transition-state theory on HSE06-D3(BJ)//r²SCAN+rVV10 gives the etch step (*O)2SiF2 + HCl(g) → (*O)SiClF2 + *OH (HCl breaking the Si-O back bond; once the site has reacted with 2 HF) on adsorbate-free α-quartz SiO2(0001) terminated by siloxane bridges (1.44 nm² cell) (remark: r2SCAN+rVV10 missed its lab check on barriers) a decadic logarithm of the barrier-crossing frequency per vacant site in s⁻¹ from the gas at 1 Torr and 25 °C of -15.1, a decadic logarithm of the barrier-crossing frequency per vacant site in s⁻¹ from the gas at 1 Torr and 250 °C of -7.7, a decadic logarithm of the barrier-crossing frequency per vacant site in s⁻¹ from the gas at 1 Torr and 600 °C of -3.7, a base-10 logarithm of the first-order rate constant in s⁻¹ for reaction of the adsorbed reactant at 25 °C of -9.6 and a base-10 logarithm of the first-order rate constant in s⁻¹ for reaction of the adsorbed reactant at 250 °C of -0.8.